DFT results

When BaS₆Ta₂ (C2/m) (+1% (100) biaxial strain) is calculated with DFT-r2SCAN, the average electron effective mass is 0.85 m_0. When MgCuP (P4/nmm) is calculated with BEEF-vdW (remark: doubtful: the gap is so narrow that the bands may be inverted), the average electron effective mass is 0.52 m_0. We ran DFT (LDA) on Bi₂Cl₈Hg₃S₂ (C2/m) (+0.8% (100) biaxial strain) and found that its average electron effective mass is 1.30 m_0. When CaO₆Sn₂Sr (P4/mmm) is calculated with AM05, the average electron effective mass is 0.17 m_0. We ran mBJ on I₆K₂Te (R-3) and found that its average electron effective mass is 0.65 m_0. We ran rev-vdW-DF2 on 1T-CCl₂Lu₂ and found that its average electron effective mass is 0.40 m_0. When C₂H₇N₃Se₂ (P-1) is calculated with rVV10, the average electron effective mass is 1.54 m_0. When AlO₈RbSe₂ (P-3m1) (pressure: 8 GPa) is calculated with TASK, the average electron effective mass is 0.59 m_0. We ran vdW-DF-C09 on Cd₂MgS₆Zn₃ (Pm) and found that its average electron effective mass is 0.17 m_0. When HgMg₂SSe₃Zn (Pm) (pressure: 1 GPa) is calculated with optB88-vdW, the average electron effective mass is 0.12 m_0. When α-MoNiO₄ is calculated with DFT-r2SCAN (remark: doubtful), the average electron effective mass is 2.07 m_0. When O₄PbSr₃ (Pm-3m) is calculated with PBEsol+U, the average electron effective mass is 0.31 m_0. When Be2HgZn2Te5 (I-4m2) is calculated with DFT-r2SCAN, the average electron effective mass is 0.15 m_0. We ran DFT-PBEsol on F₅GaSn (C2/c) and found that its average electron effective mass is 0.60 m_0. When KPSn (P6₃mc) is calculated with DFT-PBEsol (remark: doubtful), the average electron effective mass is 0.31 m_0. We ran optB88-vdW on C₁₀H₄F₃NO₂S (P2₁/c) (pressure: 8 GPa) (remark: doubtful) and found that its average electron effective mass is 8.78 m_0.